Simulation summary

ferropseudobrookite (iron dititanate) | PBEsol+U | ε(0) 27.0
MgHgO$_{2}$ (R-3m) | DFT-r2SCAN | ε(0) 8.2